According to DFT (r2SCAN), Au3Hf (I4/mmm) has an intraband plasma frequency of 5.66 eV, an rms band velocity at the Fermi level of 7.23 ×10⁵ m/s, a product of electrical resistivity ρ and carrier mean free path λ of 11.5 ×10⁻¹⁶ Ω m², a lowest free-carrier plasma energy of 4.75 eV, an ω_p,max of 6.07 eV and an electrical resistivity times electron mean free path (ρ·λ) for transport along the best axis of 10.0 ×10⁻¹⁶ Ω m².
According to DFT (r2SCAN), IrYPO (P4/nmm) has an electron occupation of the 4d subshell per yttrium atom of 1.4, a centre of gravity of the occupied Y 4d states with respect to the Fermi energy of -5.06 eV, an electron occupation of the 5d subshell per iridium atom of 7.8, a centre of gravity of the occupied Ir 5d states with respect to the Fermi energy of -4.52 eV, an electron occupation of the 3p subshell per phosphorus atom of 3.5 and a centre of gravity of the occupied P 3p states with respect to the Fermi energy of -5.52 eV.
At the r2SCAN+rVV10 level, C5H4MnN2O5 (P2_1) shows an average spin moment m_s per Mn site including the moments it induces of 5 Bohr magnetons.
According to DFT (r2SCAN), AgRhCa2 (P4/mmm) has an electron occupation of the 4d subshell per rhodium atom of 9.0, a centre of gravity of the occupied Rh 4d states with respect to the Fermi energy of -1.69 eV, an electron occupation of the 4d subshell per silver atom of 9.9 and a centre of gravity of the occupied Ag 4d states with respect to the Fermi energy of -5.08 eV.
At the DFT (r2SCAN) level, La2ScPd9 (P4/mmm) shows an elastic stiffness C11 of 185 GPa, an elastic stiffness C12 of 98.2 GPa, an elastic stiffness C13 of 103 GPa, an elastic stiffness C33 of 184 GPa, an elastic stiffness C44 of 55.0 GPa and an elastic stiffness C66 of 55.9 GPa.
According to DFT (r2SCAN), Cu5Ba2F14 (C2/c) has an incompressibility of 62 GPa.
According to DFT (r2SCAN), Sc2Hf2Zr5 (C2/m) has an EFG V_zz (Sc) of -1.10 ×10²¹ V/m², a scandium electric field gradient (EFG) asymmetry parameter of 0.94, a magnitude of the Sc quadrupole coupling constant of 5.86 MHz, a highest NQR transition frequency for Sc of 1.14 MHz, an EFG V_zz (Hf) of 5.35 ×10²¹ V/m² and a hafnium electric field gradient (EFG) asymmetry parameter of 0.76.
According to r2SCAN+rVV10, BiCsBr4 (P2_1/c) has an EFG V_zz (Cs) of -3.99 ×10²¹ V/m², a cesium electric field gradient (EFG) asymmetry parameter of 0.16, a magnitude of the Cs quadrupole coupling constant of 0.331 MHz, a highest NQR transition frequency for Cs of 0.071 MHz, an EFG V_zz (Bi) of 31.8 ×10²¹ V/m² and a bismuth electric field gradient (EFG) asymmetry parameter of 0.11.